With PBEsol on r²SCAN+rVV10 geometries, we obtain for a tetragonal P42/nmc Hf<sub>0.5</sub>Zr<sub>0.5</sub>O<sub>2</sub> (100) film sandwiched between Mo(110) electrodes under short-circuit conditions (8 cation planes thick, ordered alloy, clamped to the polar phase's lattice, pseudocubic indices, fourfold axis in the plane along the polar phase's long axis, bcc Mo strained to fit the film, abrupt single-domain model) (remark: the same calculation in HSE06 missed its lab check) an electron barrier (mean of both interfaces) of 0.94 eV and a hole barrier (mean of both interfaces) of 3.27 eV.

With LDA on r²SCAN+rVV10 geometries, we obtain for a ferroelectric o-phase (Pca21) Hf<sub>0.5</sub>Zr<sub>0.5</sub>O<sub>2</sub> (001) layer between two grounded W (110) contacts (8 cation planes thick, ordered alloy, bcc W strained to fit the film, abrupt single-domain model, polarization counted from cubic fluorite, with 1/2 O removed and 1/2 F added for each outermost cation at its top interface, polarized toward the top interface) (remark: the same calculation in HSE06 missed its lab check) an electron barrier (interface that the polarization points away from) of 1.34 eV, an electron barrier (interface that the polarization points toward) of 1.40 eV, a hole barrier (interface that the polarization points away from) of 2.66 eV and a hole barrier (interface that the polarization points toward) of 2.59 eV.